crystal	symmetry	functional	Fermi-level density of states [per eV per atom]
Gd4IrIn	#216	r2SCAN	0.72